DFT results

Task: estimate the PBEsol on HSE06 geometries result for molybdenum in an interstitial position (Moᵢ) in α-GaN (charge +2, spin 1, about Cs symmetry, nucleus: Ga with 4 N at 1.91 to 1.99 Å, 3.87 Å from the atom with the most spin, mean of 2 alike) (remark: the isotropic part lacks core polarization).
Answer: isotropic ⁶⁹Ga hyperfine coupling a 9.68 MHz and axial ⁶⁹Ga hyperfine coupling b (A∥ = a + 2b) 0.58 MHz